Simulation summary

When Cd4Ag15O20 (#161) is calculated with r²SCAN, the enthalpy of formation is -0.36 eV per atom. When Bi3YO6 (#14) is calculated with r2SCAN+U, the enthalpy of formation is -1.96 eV per atom. Experimentally, Ag2CdSnS4 (phase not stated) has a formation enthalpy of -383.3 kJ/mol (298 K). We ran r2SCAN+rVV10 on Ag2CdSnS4 (I-4) and found that its enthalpy of formation is -0.44 eV per atom. When YCr4C4 (P42/nmc) is calculated with r²SCAN, the enthalpy of formation is 0.15 eV per atom.